## K3NaP2O6F2 in P-3m1
r2SCAN meta-GGA results
electronic permittivity: 2.21

## YNiAl4 in Cmcm
r2SCAN meta-GGA results
phonon-limited resistivity at 300 K: 18 μΩ cm

## VFeSb in F-43m
r2SCAN meta-GGA results
density: 7.54 g/cm³
cohesive energy: 4.07 eV/atom
states at Fermi level: 0.225 per eV per atom

## Tl2S in P63/mmc
r²SCAN+rVV10 results
density: 8.01 g/cm³
energy above competing phases: 25 meV/atom
cohesive energy: 2.99 eV/atom
states at Fermi level: 0.02 per eV per atom
lab value: Tl2S (R-3): cohesive energy 2.52 eV per atom (heats of formation); Tl2S (carlinite, R-3): density 8.39 g/cm³ (single crystal)

## Li2NbOCl4 in C2/m
r²SCAN+rVV10 results
volume: 19 Å³/atom

## Tl2YSbS4 in P2/c
r2SCAN meta-GGA results
formation energy: -1.0 eV/atom

## Ba2HfWO7 in Ama2
r²SCAN+rVV10 results
largest coupling of a longitudinal thickness vibration: 6.9 %
largest longitudinal piezoelectric strain coefficient: 9.3 pC/N
largest longitudinal piezoelectric stress coefficient: 1.62 C/m²
largest transverse coefficient e31,f of a clamped film: 0.65 C/m²
largest longitudinal piezoelectric voltage coefficient: 49.5 mV m/N
largest harvesting figure e31,f²/ε: 2.3 GPa

## GaI in Cmcm
r²SCAN+rVV10 results
density: 5.20 g/cm³
energy above competing phases: 77 meV/atom
cohesive energy: 2.54 eV/atom

## Na2PdC2 in P-3m1
r2SCAN meta-GGA results
electronic permittivity by r2SCAN: 6.54

## Pb2PoSe in P4/mmm
r²SCAN+rVV10 results
net magnetic moment: 0.0 μB/atom

## V2CrOs2Si in P-3m1
r2SCAN meta-GGA results
density: 12.15 g/cm³
cohesive energy: 6.05 eV/atom
states at Fermi level: 0.203 per eV per atom

## BiSI in P3m1
r²SCAN+D4 results
mean electron effective mass: 1.47 m_e